yttrium silver germanide (Y3Ag2Ge4) (space group C2/m) was studied in r²SCAN, where its permittivity at 633 nm (ε1) equals 4.8 and its permittivity at 633 nm (ε2) equals 21.

TmCd3 intermetallic (space group Cmcm) was studied in r²SCAN, where its permittivity at 633 nm (ε1) equals -8.1 and its permittivity at 633 nm (ε2) equals 16.

Within r²SCAN, cobalt zinc aluminum boride (Co5Zn2AlB2) (space group P4/mbm) is found to have a permittivity at 633 nm (ε1) of -1.4 and a permittivity at 633 nm (ε2) of 17.

Within r²SCAN, Pd4PtCu7 intermetallic (space group P-3m1) is found to have a permittivity at 633 nm (ε1) of -13 and a permittivity at 633 nm (ε2) of 16.

Within r²SCAN, W5Mo intermetallic (space group Cmmm) is found to have a permittivity at 633 nm (ε1) of 5.4 and a permittivity at 633 nm (ε2) of 26.

Within r²SCAN, AgIn6Sn2 (space group C2/m) is found to have a permittivity at 633 nm (ε1) of -31 and a permittivity at 633 nm (ε2) of 24.

MoPt3 intermetallic (space group I4/mmm) was studied in r²SCAN, where its permittivity at 633 nm (ε1) equals 9.6 and its permittivity at 633 nm (ε2) equals 52.

Within r²SCAN, V5Cr4Mn (space group P4/mmm) is found to have a permittivity at 633 nm (ε1) of 17 and a permittivity at 633 nm (ε2) of 23.

Within r²SCAN, yttrium scandium silver germanide (YScAg2Ge2) (space group P3m1) is found to have a permittivity at 633 nm (ε1) of 11 and a permittivity at 633 nm (ε2) of 33.

Within r²SCAN, barium gallium germanide (Ba2Ga3Ge5) (space group P-4m2) is found to have a permittivity at 633 nm (ε1) of 1.9 and a permittivity at 633 nm (ε2) of 23.

Within r²SCAN, Pd5In intermetallic (space group C2/m) is found to have a permittivity at 633 nm (ε1) of -9.1 and a permittivity at 633 nm (ε2) of 18.

Within r²SCAN, titanium vanadium carbide (Ti2VC3) (space group Immm) is found to have a permittivity at 633 nm (ε1) of 14 and a permittivity at 633 nm (ε2) of 18.

La2AgZn16 intermetallic (space group R3m) was studied in r²SCAN, where its permittivity at 633 nm (ε1) equals -5.7 and its permittivity at 633 nm (ε2) equals 31.

titanium iron germanide (Ti2Fe3Ge2) (space group R3m) was studied in r²SCAN, where its permittivity at 633 nm (ε1) equals 13 and its permittivity at 633 nm (ε2) equals 22.

Within r²SCAN, LaNiCu (space group Pmma) is found to have a permittivity at 633 nm (ε1) of -5.5 and a permittivity at 633 nm (ε2) of 20.

Within r²SCAN, Ir4Al intermetallic (space group I4/m) is found to have a permittivity at 633 nm (ε1) of -4.6 and a permittivity at 633 nm (ε2) of 44.

Within r²SCAN, La2ZnAl3 (space group P63/mmc) is found to have a permittivity at 633 nm (ε1) of -0.93 and a permittivity at 633 nm (ε2) of 28.

Within r²SCAN, niobium telluride (Nb2Te) (space group C2/m) is found to have a permittivity at 633 nm (ε1) of 3.7 and a permittivity at 633 nm (ε2) of 22.

Ni5Zn4Ga (space group P4/mmm) was studied in r²SCAN, where its permittivity at 633 nm (ε1) equals -8.1 and its permittivity at 633 nm (ε2) equals 14.

Within r²SCAN, ThRhSiH (space group P4/nmm) is found to have a permittivity at 633 nm (ε1) of 6.7 and a permittivity at 633 nm (ε2) of 18.

Within r²SCAN, TiMoC2 (space group R-3m) is found to have a permittivity at 633 nm (ε1) of 1.0 and a permittivity at 633 nm (ε2) of 14.

Within r²SCAN, RuAl3 intermetallic (space group Cmcm) is found to have a permittivity at 633 nm (ε1) of 5.5 and a permittivity at 633 nm (ε2) of 14.

Within r²SCAN, zirconium manganese carbide (ZrMn2C2) (space group P-3m1) is found to have a permittivity at 633 nm (ε1) of -0.60 and a permittivity at 633 nm (ε2) of 17.

molybdenum phosphide (MoP) (space group Pnma) was studied in r²SCAN, where its permittivity at 633 nm (ε1) equals 2.8 and its permittivity at 633 nm (ε2) equals 23.

Within r²SCAN, LaAuZnIn intermetallic (space group F-43m) is found to have a permittivity at 633 nm (ε1) of -13 and a permittivity at 633 nm (ε2) of 13.

calcium platinum silicide (Ca2Pt2Si) (space group C2/c) was studied in r²SCAN, where its permittivity at 633 nm (ε1) equals 0.63 and its permittivity at 633 nm (ε2) equals 14.

Mg2Pd2Al (space group Immm) was studied in r²SCAN, where its permittivity at 633 nm (ε1) equals -7.7 and its permittivity at 633 nm (ε2) equals 6.7.

Within r²SCAN, palladium bismuth arsenide (Pd2BiAs) (space group R-3m) is found to have a permittivity at 633 nm (ε1) of -13 and a permittivity at 633 nm (ε2) of 22.

Within r2SCAN+rVV10, La6GeSb2S3 (space group C2/m) is found to have a permittivity at 633 nm (ε1) of 6.6 and a permittivity at 633 nm (ε2) of 6.2.

Ca3PdAu8 intermetallic (space group R3m) was studied in r²SCAN, where its permittivity at 633 nm (ε1) equals -7.0 and its permittivity at 633 nm (ε2) equals 9.9.

Within r²SCAN, NbMnCo4 intermetallic (space group F-43m) is found to have a permittivity at 633 nm (ε1) of -2.0 and a permittivity at 633 nm (ε2) of 27.

Mg2In5Ga2 intermetallic (space group P-1) was studied in r²SCAN, where its permittivity at 633 nm (ε1) equals -33 and its permittivity at 633 nm (ε2) equals 22.